Computed values

Crystal, Symmetry, Theory, Electron effective mass for density of states calculations [m₀], Nc at 300 K [cm^-3], Energy separation to the next conduction band [eV], Hole eff. mass [m₀], mh* (DOS) [m₀], Hole effective density of states (Nv) at 300 K [cm^-3]
K₄RhIr₃S₈, R3̄m, r²SCAN, 1.4, 4.1e+19, 0.37, 1.2, 4.8, 2.7e+20